DFT results

| crystal | space group | system | experimental value | method | remark | result |
|---|---|---|---|---|---|---|
| ordered In0.5Ga0.25Al0.25As0.5P0.5 | P1 | Sn dopant on an In site (site 1 of 4), 1 in 8 | - | DFT-PBEsol | doubtful | energy of substitution 0.90 eV |
| Sb2 Te3 | Immm | - | Sb2 Te3 (rhombohedral, R-3m): formation enthalpy -56.5 kJ/mol (298 K) | DFT-PBEsol | - | formation energy from the elements -0.01 eV per atom |